At the r²SCAN+SOC level, holes in SnCsPS4 (#62) shows a maximum power factor per unit relaxation time (PF/τ) at 300 K of 13 ×10¹⁰ W/(m K² s), a maximum power factor per unit relaxation time (PF/τ) at 600 K of 19 ×10¹⁰ W/(m K² s) and a maximum power factor per unit relaxation time (PF/τ) at 900 K of 24 ×10¹⁰ W/(m K² s).
At the HSE06+SOC level, holes in Sr2CaMoO6 (P21/c) (remark: The holes are so heavy that they may hop rather than move in bands, which the calculation assumes) shows a maximum power factor per unit relaxation time (PF/τ) at 300 K of 13 ×10¹⁰ W/(m K² s), a maximum power factor per unit relaxation time (PF/τ) at 600 K of 14 ×10¹⁰ W/(m K² s) and a maximum power factor per unit relaxation time (PF/τ) at 900 K of 16 ×10¹⁰ W/(m K² s).
According to HSE06+SOC, holes in copper indium diselenide (#115) has a maximum power factor divided by relaxation time at 300 K with a Seebeck coefficient magnitude of at least 100 μV/K of 6.6 ×10¹⁰ W/(m K² s).
According to HSE06+SOC, holes in C4H12CaO10 (#2) (remark: The holes are so heavy that they may hop rather than move in bands, which the calculation assumes) has a maximum power factor per unit relaxation time (PF/τ) at 300 K of 7.2 ×10¹⁰ W/(m K² s), a maximum power factor per unit relaxation time (PF/τ) at 600 K of 8.2 ×10¹⁰ W/(m K² s) and a maximum power factor per unit relaxation time (PF/τ) at 900 K of 7.3 ×10¹⁰ W/(m K² s).
At the HSE06+SOC level, holes in CrO2F2 (P21/c) (remark: The holes are so heavy that they may hop rather than move in bands, which the calculation assumes) shows a maximum power factor per unit relaxation time (PF/τ) at 300 K of 7.4 ×10¹⁰ W/(m K² s).
According to r²SCAN+SOC, holes in η-Ni3Ti (#194) (remark: The undoped crystal's own electrons and holes change the coefficient by 10 μV/K or more up to 10²¹ per cm³ at 300 K, up to 10²¹ at 600 K and up to 10²¹ at 900 K, and the second set's often at heavier doping and lower temperature too. Those values, of which some even have their sign reversed, hang on the overlap, and on giving electrons and holes the same relaxation time) has a maximum power factor per unit relaxation time (PF/τ) at 300 K of 0.17 ×10¹⁰ W/(m K² s) and a maximum power factor per unit relaxation time (PF/τ) at 900 K of 2.6 ×10¹⁰ W/(m K² s).
According to r²SCAN+SOC, holes in delta-Sb2Te (remark: The undoped crystal's own electrons and holes change the coefficient by 10 μV/K or more up to 10¹⁹ per cm³ at 300 K, up to 10²⁰ at 600 K and up to 10²⁰ at 900 K, and the second set's often at heavier doping and lower temperature too. Those values, of which some even have their sign reversed, hang on the gap, and on giving electrons and holes the same relaxation time. r2SCAN can close a real gap) has a maximum power factor per unit relaxation time (PF/τ) at 900 K of 29 ×10¹⁰ W/(m K² s).
At the HSE06+SOC level, electrons in Ba3Si2P4 (#15) shows a maximum power factor divided by relaxation time at 600 K with a Seebeck coefficient magnitude of at least 100 μV/K of 24 ×10¹⁰ W/(m K² s).
According to r²SCAN+SOC, holes in Mg3LaAs3 (#194) (remark: The undoped crystal's own electrons and holes change the coefficient by 10 μV/K or more up to 10¹⁸ per cm³ at 900 K, and the second set's often at heavier doping and lower temperature too. Those values hang on the gap, and on giving electrons and holes the same relaxation time. r2SCAN usually makes a gap too narrow. HSE06 gives these bands a gap of 1.20 eV) has a maximum power factor per unit relaxation time (PF/τ) at 300 K of 5.1 ×10¹⁰ W/(m K² s), a maximum power factor per unit relaxation time (PF/τ) at 600 K of 16 ×10¹⁰ W/(m K² s) and a maximum power factor per unit relaxation time (PF/τ) at 900 K of 33 ×10¹⁰ W/(m K² s).
According to HSE06+SOC, electrons in beta-lanthanum scandium borate (remark: The electrons are so heavy that they may hop rather than move in bands, which the calculation assumes) has a maximum power factor per unit relaxation time (PF/τ) at 300 K of 14 ×10¹⁰ W/(m K² s), a maximum power factor per unit relaxation time (PF/τ) at 600 K of 17 ×10¹⁰ W/(m K² s) and a maximum power factor per unit relaxation time (PF/τ) at 900 K of 17 ×10¹⁰ W/(m K² s).
At the r²SCAN+SOC level, electrons in SnHgCu2Se4 (#31) (remark: The undoped crystal's own electrons and holes change the coefficient by 10 μV/K or more up to 10¹⁸ per cm³ at 300 K, up to 10¹⁹ at 600 K and up to 10¹⁹ at 900 K, and the second set's often at heavier doping and lower temperature too. Those values hang on the gap, and on giving electrons and holes the same relaxation time. r2SCAN can close a real gap) shows a maximum power factor divided by relaxation time at 900 K with a Seebeck coefficient magnitude of at least 100 μV/K of 14 ×10¹⁰ W/(m K² s).
At the HSE06+SOC level, electrons in anti-Ruddlesden-Popper Ba4Sb2O shows a maximum power factor per unit relaxation time (PF/τ) at 900 K of 15 ×10¹⁰ W/(m K² s).
At the r²SCAN+SOC level, electrons in Y4Si2O7S3 (#141) shows a maximum power factor per unit relaxation time (PF/τ) at 900 K of 11 ×10¹⁰ W/(m K² s).
According to HSE06+SOC, electrons in SnCu2O3 (#44) has a maximum power factor per unit relaxation time (PF/τ) at 300 K of 1.6 ×10¹⁰ W/(m K² s), a maximum power factor per unit relaxation time (PF/τ) at 600 K of 5.1 ×10¹⁰ W/(m K² s) and a maximum power factor per unit relaxation time (PF/τ) at 900 K of 9.8 ×10¹⁰ W/(m K² s).
According to HSE06+SOC, holes in Cu2AgPS4 (#121) has a maximum power factor per unit relaxation time (PF/τ) at 300 K of 46 ×10¹⁰ W/(m K² s), a maximum power factor per unit relaxation time (PF/τ) at 600 K of 77 ×10¹⁰ W/(m K² s) and a maximum power factor per unit relaxation time (PF/τ) at 900 K of 86 ×10¹⁰ W/(m K² s).
At the HSE06+SOC level, holes in rankinite (tricalcium disilicate) shows a maximum power factor per unit relaxation time (PF/τ) at 900 K of 9.4 ×10¹⁰ W/(m K² s).
According to r²SCAN+SOC, holes in calcium titanium sulfide (#62) (remark: The undoped crystal's own electrons and holes change the coefficient by 10 μV/K or more up to 10¹⁸ per cm³ at 600 K and up to 10¹⁹ at 900 K, and the second set's often at heavier doping and lower temperature too. Those values, of which some even have their sign reversed, hang on the gap, and on giving electrons and holes the same relaxation time. r2SCAN usually makes a gap too narrow. HSE06 gives these bands a gap of 1.00 eV) has a maximum power factor per unit relaxation time (PF/τ) at 900 K of 43 ×10¹⁰ W/(m K² s).
According to r²SCAN+SOC, holes in bismuth monotelluride (#164) (remark: The undoped crystal's own electrons and holes change the coefficient by 10 μV/K or more up to 10²⁰ per cm³ at 300 K, up to 10²⁰ at 600 K and up to 10²⁰ at 900 K, and the second set's often at heavier doping and lower temperature too. Those values, of which some even have their sign reversed, hang on the overlap, and on giving electrons and holes the same relaxation time. r2SCAN can close a real gap. HSE06 gives these bands no gap) has a maximum power factor per unit relaxation time (PF/τ) at 300 K of 5.5 ×10¹⁰ W/(m K² s), a maximum power factor per unit relaxation time (PF/τ) at 600 K of 3.9 ×10¹⁰ W/(m K² s) and a maximum power factor per unit relaxation time (PF/τ) at 900 K of 2.7 ×10¹⁰ W/(m K² s).
At the r²SCAN+SOC level, electrons in magnesium metasilicate (#61) shows a maximum power factor per unit relaxation time (PF/τ) at 300 K of 2.8 ×10¹⁰ W/(m K² s), a maximum power factor per unit relaxation time (PF/τ) at 600 K of 7.8 ×10¹⁰ W/(m K² s) and a maximum power factor per unit relaxation time (PF/τ) at 900 K of 14 ×10¹⁰ W/(m K² s).
At the r²SCAN+SOC level, holes in Bi4Se3S3 (Pmc21) (remark: The undoped crystal's own electrons and holes change the coefficient by 10 μV/K or more up to 10¹⁹ per cm³ at 900 K, and the second set's often at heavier doping and lower temperature too. Those values hang on the gap, and on giving electrons and holes the same relaxation time. r2SCAN usually makes a gap too narrow. HSE06 gives these bands a gap of 1.11 eV) shows a maximum power factor per unit relaxation time (PF/τ) at 600 K of 13 ×10¹⁰ W/(m K² s) and a maximum power factor per unit relaxation time (PF/τ) at 900 K of 24 ×10¹⁰ W/(m K² s).
At the r²SCAN+SOC level, electrons in SrBa3Si2 (#26) (remark: The undoped crystal's own electrons and holes change the coefficient by 10 μV/K or more up to 10¹⁸ per cm³ at 600 K and up to 10¹⁹ at 900 K, and the second set's often at heavier doping and lower temperature too. Those values hang on the gap, and on giving electrons and holes the same relaxation time. r2SCAN usually makes a gap too narrow. HSE06 gives these bands a gap of 0.60 eV) shows a maximum power factor per unit relaxation time (PF/τ) at 600 K of 12 ×10¹⁰ W/(m K² s).
At the HSE06+SOC level, holes in Zn4B6O12S (#217) shows a maximum power factor per unit relaxation time (PF/τ) at 300 K of 23 ×10¹⁰ W/(m K² s), a maximum power factor per unit relaxation time (PF/τ) at 600 K of 31 ×10¹⁰ W/(m K² s) and a maximum power factor per unit relaxation time (PF/τ) at 900 K of 32 ×10¹⁰ W/(m K² s).
According to HSE06+SOC, electrons in Bi3O2S3 (#139) has a maximum power factor per unit relaxation time (PF/τ) at 300 K of 9.0 ×10¹⁰ W/(m K² s), a maximum power factor per unit relaxation time (PF/τ) at 600 K of 18 ×10¹⁰ W/(m K² s) and a maximum power factor per unit relaxation time (PF/τ) at 900 K of 25 ×10¹⁰ W/(m K² s).
According to r²SCAN+SOC, holes in Cd5SeS4 (#160) has a maximum power factor divided by relaxation time at 900 K with a Seebeck coefficient magnitude of at least 100 μV/K of 17 ×10¹⁰ W/(m K² s).
According to r²SCAN+SOC, holes in Al2GaCu3Se6 (#5) (remark: The undoped crystal's own electrons and holes change the coefficient by 10 μV/K or more up to 10¹⁸ per cm³ at 900 K, and the second set's often at heavier doping and lower temperature too. Those values hang on the gap, and on giving electrons and holes the same relaxation time. r2SCAN usually makes a gap too narrow. HSE06 gives these bands a gap of 1.87 eV) has a maximum power factor per unit relaxation time (PF/τ) at 300 K of 11 ×10¹⁰ W/(m K² s), a maximum power factor per unit relaxation time (PF/τ) at 600 K of 33 ×10¹⁰ W/(m K² s) and a maximum power factor per unit relaxation time (PF/τ) at 900 K of 48 ×10¹⁰ W/(m K² s).
According to HSE06+SOC, holes in rubidium strontium phosphate (#62) has a maximum power factor per unit relaxation time (PF/τ) at 900 K of 18 ×10¹⁰ W/(m K² s).
At the r²SCAN+SOC level, holes in Ba2Ge (#62) (remark: The undoped crystal's own electrons and holes change the coefficient by 10 μV/K or more up to 10¹⁸ per cm³ at 300 K, up to 10¹⁹ at 600 K and up to 10²⁰ at 900 K, and the second set's often at heavier doping and lower temperature too. Those values, of which some even have their sign reversed, hang on the gap, and on giving electrons and holes the same relaxation time. r2SCAN usually makes a gap too narrow. HSE06 gives these bands a gap of 0.33 eV) shows a maximum power factor per unit relaxation time (PF/τ) at 300 K of 9.8 ×10¹⁰ W/(m K² s), a maximum power factor per unit relaxation time (PF/τ) at 600 K of 23 ×10¹⁰ W/(m K² s) and a maximum power factor per unit relaxation time (PF/τ) at 900 K of 34 ×10¹⁰ W/(m K² s).
According to r²SCAN+SOC, electrons in RbCaBr3 (Pnma) has a maximum power factor per unit relaxation time (PF/τ) at 600 K of 32 ×10¹⁰ W/(m K² s) and a maximum power factor per unit relaxation time (PF/τ) at 900 K of 41 ×10¹⁰ W/(m K² s).
At the r²SCAN+SOC level, holes in Ba3Te2Se (P-3m1) shows a maximum power factor divided by relaxation time at 300 K with a Seebeck coefficient magnitude of at least 100 μV/K of 5.5 ×10¹⁰ W/(m K² s).
At the r²SCAN+SOC level, holes in calcium phosphide (#12) shows a maximum power factor per unit relaxation time (PF/τ) at 600 K of 15 ×10¹⁰ W/(m K² s) and a maximum power factor per unit relaxation time (PF/τ) at 900 K of 19 ×10¹⁰ W/(m K² s).
At the HSE06+SOC level, holes in InBi3Te6 (#160) shows a maximum power factor per unit relaxation time (PF/τ) at 300 K of 3.6 ×10¹⁰ W/(m K² s).
According to HSE06+SOC, electrons in WY3B7 (#63) has a maximum power factor per unit relaxation time (PF/τ) at 300 K of 9.3 ×10¹⁰ W/(m K² s).